r2SCAN meta-GGA gives YbPdAl2 (space group Cmcm) an unsigned volume change on hydrogen uptake, per atom taken up of 1.2 Å³.

r2SCAN meta-GGA gives TiRhSi (space group Pnma) an unsigned volume change on hydrogen uptake, per atom taken up of 1.1 Å³.